crystal & space group & theory & enthalpy of mixing ΔH$_{mix}$ from the P6/mmm end members MoPt$_{2}$ and WPt$_{2}$ [meV per atom] \\
\hline
MoWPt4 & P6/mmm & EAM (force field) & -2.026 \\